Calculated properties

At the DFT-r2SCAN level, the (111) surface of Ca4TiAs4 (P-43n) (remark: may be polar) shows a surface energy σ of 1.02 J/m^2.
According to r²SCAN+rVV10, a (101)-oriented γ-SeO2 surface (Pmc21, orthorhombic) (remark: perhaps lowered by a distortion) has a surface energy σ of 0.63 J/m^2.
At the r²SCAN+rVV10 level, the (110) surface of SrSnSe2 (P4/mmm) shows a surface energy σ of 0.42 J/m^2.
According to r²SCAN+rVV10, a (11-20)-oriented Si2N3H surface (P63/m, hexagonal) has a surface energy σ of 2.41 J/m^2.
At the DFT-r2SCAN level, a (112)-oriented Sn2CoMnTh surface (P4/nmm, tetragonal) shows a surface energy σ of 1.04 J/m^2.
According to DFT-PBEsol, the (110) surface of Co2Pd14S7 (Fmm2) has a surface energy σ of 1.22 J/m^2.
According to DFT-r2SCAN, a (0001)-oriented Zr3MgSrCN4 surface (R3m, rhombohedral) has a surface energy σ of 1.57 J/m^2.
According to DFT-r2SCAN, the (001) surface of BaClF5 (I4/mcm) has a surface energy σ of 0.15 J/m^2.
At the r²SCAN+U level, the (010) surface of ZnMn3O4 (Pmm2) shows a surface energy σ of 1.09 J/m^2.
According to DFT-r2SCAN, a (100)-oriented Ga4PdCr6 surface (Cmc21, orthorhombic) has a surface energy σ of 1.54 J/m^2.
At the DFT-r2SCAN level, a (11-1)-oriented SnK3Te3 surface (C2/m, monoclinic) shows a surface energy σ of 0.20 J/m^2.
At the DFT-r2SCAN level, a (10-1)-oriented Mo3BaO10 surface (P21/c, monoclinic) shows a surface energy σ of 0.35 J/m^2.
At the DFT-r2SCAN level, a (001)-oriented Th4Sr2H13 surface (P4mm, tetragonal) shows a surface energy σ of 0.38 J/m^2.
According to DFT-r2SCAN, a (01-15)-oriented RbPO3 surface (R3m, rhombohedral) has a surface energy σ of 0.07 J/m^2.
At the r²SCAN+rVV10 level, the (111) surface of MgHgGe (Pnma) shows a surface energy σ of 0.49 J/m^2.
According to r²SCAN+rVV10, a (110)-oriented PdMgTe surface (F-43m, cubic) has a surface energy σ of 0.83 J/m^2.
At the DFT-r2SCAN level, a (111)-oriented VInO4 surface (P-1, triclinic) shows a surface energy σ of 0.81 J/m^2.
According to r²SCAN+rVV10, a (101)-oriented anti-Ruddlesden–Popper Ca4As2O surface (I4/mmm, tetragonal) has a surface energy σ of 0.95 J/m^2.
At the DFT-r2SCAN level, a (101)-oriented Zr2Be3O7 surface (P-421m, tetragonal) shows a surface energy σ of 1.31 J/m^2.
At the DFT-r2SCAN level, a (100)-oriented perovskite TcCaO3 surface shows a surface energy σ of 1.61 J/m^2.
According to r²SCAN+rVV10, the (11-2) surface of Sb2TeS2 (P2/c) (remark: perhaps lowered by a distortion) has a surface energy σ of 0.37 J/m^2.
According to r²SCAN+U, a (01-12)-oriented MoCrO3 surface (P-3, trigonal) has a surface energy σ of 1.54 J/m^2.
At the r²SCAN+rVV10 level, a (110)-oriented In2TeS4 surface (I4/m, tetragonal) shows a surface energy σ of 0.39 J/m^2.
According to r²SCAN+rVV10, a (0001)-oriented Sb4S3 surface (R-3m, rhombohedral) has a surface energy σ of 0.18 J/m^2.
According to DFT-r2SCAN, a (0001)-oriented Zr2LiN3 surface (P-3m1, trigonal) has a surface energy σ of 0.79 J/m^2.
According to DFT-r2SCAN, a (111)-oriented Pt3Th surface (Pm-3m, cubic) has a surface energy σ of 1.25 J/m^2.
According to DFT-r2SCAN, the (100) surface of Cd7Cr22S40 (C2) (remark: may be polar) has a surface energy σ of 0.80 J/m^2.
According to DFT-r2SCAN, the (101) surface of GeSe2S (P-1) has a surface energy σ of 0.05 J/m^2.
At the DFT-r2SCAN level, a (111)-oriented TiPdO4 surface (P2/c, monoclinic) shows a surface energy σ of 1.30 J/m^2.
According to DFT-r2SCAN, the (110) surface of Mn4ZnGa3 (P4/mmm) has a surface energy σ of 1.38 J/m^2.
According to r²SCAN+rVV10, a (001)-oriented SrNaP surface (P4/nmm, tetragonal) has a surface energy σ of 0.70 J/m^2.
At the DFT-r2SCAN level, the (120) surface of TaMn6Pd (Amm2) shows a surface energy σ of 1.87 J/m^2.